Simulation summary

When Co solute at the (112̄3)[11̄00] symmetrical tilt grain boundary in hcp Ru (substitutional at a Ru site 0.6 Å from the GB plane, one solute per 0.83 nm²) is calculated with r²SCAN (remark: this method missed its lab check), the E_seg relative to a substitutional site in bulk Ru (negative if bound) is -0.35 eV. We ran r2SCAN+rVV10 on the Wulff shape of brookite (Pbca) TiO2 (long axis a, with water at a chemical potential of -1.5 eV from a free molecule's energy at 0 K, built from the faces (001), (010), (100), (111), (210)) (remark: not checked against measurements) and found that its area share of the (210) faces is 33 %, its area share of the (111) faces is 51 %, its area share of the (001) faces is 6 %, its area share of the (010) faces is 6 % and its area share of the (100) faces is 4 %. When Zn-Hf co-doped wurtzite AlN with 8.33% Zn and 8.33% Hf on the cation sites (film orientation (0001), -3% biaxial strain, Al₄₀Zn₄Hf₄N₄₈ simulation cell, one quasi-random structure) is calculated with r²SCAN (remark: the same calculation in r2SCAN+rVV10 missed its lab check), the k_t² is 3.6 %. We ran HSE06 on r2SCAN geometries on an O atom (bonded to 3 In and 1 Zn; 3.06 Å from the defect) at an O vacancy holding one H (charge -1; as H on metal; the missing O was bonded to 1 In, 1 Ga and 2 Zn; nearest metals Ga at 1.9 Å, Zn at 2.1 Å, In at 2.3 Å, Ga at 2.4 Å and Zn at 2.5 Å) in amorphous InGaZnO4 (cooled at 270 K/ps) (remark: such values missed their lab check; a learned potential made the glass; metals trap two of the electrons, and in HSE06 such forms are almost never as stable as charge +1) and found that its nuclear quadrupole coupling constant C_Q of ¹⁷O is 3.42 MHz. We ran r2SCAN on HSE06 geometries on the V_Si defect in 4H-SiC (4H polytype, charge -3, spin 1/2, on the quasi-cubic site of Si, about Cs symmetry, nucleus: Si with 4 C at 1.84 to 1.90 Å, 1.84 Å from the atom with the most spin) (remark: the isotropic part lacks core polarization) and found that its ²⁹Si a_iso is 29.8 MHz and its axial spin-dipolar term b of the ²⁹Si A-tensor (A∥ = a_iso + 2b) is 0.96 MHz. When a P atom (bonded to 3 H, and to Al of the surface) of intact adsorbed PH3 on adsorbate-free Al(111) (adsorption density 0.91 nm⁻²) is calculated with r2SCAN on r2SCAN+rVV10 geometries, the ground-state QTAIM charge of P is 1.26 e, the atoms-in-molecules (AIM) charge on P with the core vacancy present and its charge counted is 0.06 e and the adsorbate Bader electron gain in the core-hole state (overstates charge transfer) is 0.66. When *Al(CH₃CH(CH₂)CH₃)2Cl → *Al(CH₃CH(CH₂)CH₃)2 + *Cl on IrAl(110) (Al/Ir termination) is calculated with rev-vdW-DF2 (remark: the saddle has no imaginary mode on a rigid slab; the saddle is mainly another motion than the bond's breaking), the d(Al–Cl) at the transition state for the bond being cleaved is 3.99 Å, the net Bader charge on the adsorbate in the activated complex is 0.09 e and the E_ZPE(TS) − E_ZPE(IS) is 0.00 eV. We ran transition-state theory on optB88-vdW//r2SCAN+rVV10 on the reaction O-H* + MoO2Cl2 → O-MoO2Cl* + HCl on amorphous Ta₂O₅ surface with an OH density of 4.7 nm⁻² (1.27 nm² periodic slab, gas held at 10 Pa) (remark: r2SCAN+rVV10 missed its lab check on sticking probabilities; a higher saddle may lie on the way; a lower path may exist; a proton moves first, over the path's highest saddle; one patch of a glass that a learned potential made; other bonds change too; the slab has a lower form; with estimated vibrations) and found that its common logarithm of the rate coefficient for the reverse process (per second) at 250 °C is 12.1 and its base-10 logarithm of the reactive sticking coefficient, 250 °C is 0.0. We ran r2SCAN+rVV10 on the band of the bend of NH bonded to two Si (2 modes per cell) at the reacting site before the step Mo(CO)6 → Mo(CO)5* + CO on NH₂/NH-terminated β-Si₃N₄(0001) (6.0 NH₂ nm⁻², 6.0 NH nm⁻²) (cell area 1.5 nm²) (remark: such values missed their lab check in r2SCAN+rVV10) and found that its intensity-weighted band center in the harmonic approximation is 1211 cm-1 and its harmonic wavenumber after deuteration (H → D) is 1017 cm-1. We ran ωB97M-V//ωB97X-D3(BJ) on gaseous SnH2(NMe2)2 (name: bis(dimethylamido)dihydridotin) (remark: not checked against measurements; the ion is at best metastable) and found that its adiabatic electron affinity EA_ad is -0.02 eV and its vertical detachment energy (VDE) of the anion is 1.35 eV. When H at an interstitial site in amorphous In-Zn oxide (In:Zn = 1:2 at. ratio) is calculated with HSE06 (relaxed in HSE06) (remark: a learned potential made the glass; not checked against measurements; leaves out levels buried in the valence band; some of its traps are shallow in r2SCAN, and may ionise in a larger cell), the standard deviation over sites of the filled Kohn-Sham defect level (charge -1, as a hydroxyl beside two trapped electrons) is 0.36 eV. When an In atom (bonded to 6 O at 2.12 to 2.35 Å) in amorphous indium zinc oxide with an atomic In:Zn ratio of 1:3 (undefected host, quenched structure no. 4) is calculated with LAK on r2SCAN geometries (remark: such values missed their lab check, which had only other elements; a learned potential made the glass; the sign means little, as η is near 1), the ¹¹⁵In quadrupolar coupling constant C_Q is 134 MHz. We ran r2SCAN+rVV10 on a 3-atom Pt cluster on bare monoclinic HfO2(-111) (lowest form found, unreacted with the surface) (remark: this method missed its lab check; rests on an intact structure that is metastable against reacting with the surface) and found that its cluster binding energy per atom vs. separated adatoms on the surface (positive = bound) is 1.13 eV and its E_(N−1) + E_1 − E_N (adsorbed clusters and isolated adatom) is 1.83 eV. We ran transition-state theory on rev-vdW-DF2//r2SCAN+rVV10 on the etch step (*NH)2(*O)SiF + HF(g) → (*NH)(*O)SiF2 + *NH2 (HF breaking the Si-N back bond) on Si₂N₂O (amorphous, surface groups per nm²: 1.7 NH₂, 3.4 OH, 3.4 NH) (Si site with initial bond lengths Si–F 1.59 Å, Si–O 1.64 Å, Si–N 1.69 and 1.71 Å, 1.71 Å bond cleaved, 1.18 nm² cell) (remark: r2SCAN+rVV10 missed its lab check on barriers; its edge-sharing tetrahedra may be unusually reactive; one patch of a glass that a learned potential made; one site of one small amorphous model; the surface is metastable, as it has a lower form) and found that its log10(r/s⁻¹) for barrier crossing per vacant site from the gas at 1 Torr and 250 °C is -0.7, its log10(r/s⁻¹) for barrier crossing per vacant site from the gas at 1 Torr and 600 °C is 0.5, its log10 k (k in s⁻¹, reaction from the adsorbed state, 25 °C) is -2.9, its log10 k (k in s⁻¹, reaction from the adsorbed state, 250 °C) is 3.5 and its log10 k (k in s⁻¹, reaction from the adsorbed state, 600 °C) is 6.9. We ran ωB97M-V//ωB97X-D3(BJ) on the gas-phase reaction MoOCl4 + SiCl(OSiH3)3 → Mo(OSi(OSiH3)3)Cl5 (second reactant: a molecular model of a chloride; surface modeled: silica) and found that its κ_Eckart (highest TS, 100 °C) is 1, its κ_Eckart (highest TS, 200 °C) is 1, its κ_Eckart (highest TS, 300 °C) is 1 and its κ_Eckart (highest TS, 400 °C) is 1. When an O vacancy near the interface of monoclinic-phase HfO₂(001) on an amorphous SiO₂ layer (0.8 Å into the monoclinic HfO2 from interface 2, total charge +1, reaction: H in the O vacancy → the vacancy + H on a nearby anion) is calculated with r2SCAN + transition-state theory with a kT/h prefactor (remark: one path at one site in one model; not checked against measurements), the log10 k_f (k_f in s⁻¹, ZPE-corrected) at 125 °C is -16.4 and the log10 k_f (k_f in s⁻¹, ZPE-corrected) at 400 °C is -4.2.